Simulation summary

HSE run on β-gallium oxide, strontium replacing gallium, charge +1, spin 1, on the Ga site with 6 O at a mean 2.00 Å, about Cs symmetry, nucleus: Sr with 7 O at 2.25 to 2.87 Å, part of the defect, 2.39 Å from the atom with the most spin (remark: a lower, rearranged state exists; the isotropic part lacks core polarization) finished: ⁸⁷Sr hyperfine principal value A1 (ordered by increasing magnitude) = -2.16 MHz, ⁸⁷Sr hyperfine principal value A2 (ordered by magnitude) = -5.17 MHz, strontium-87 hyperfine tensor eigenvalue with the largest absolute value = -11.0 MHz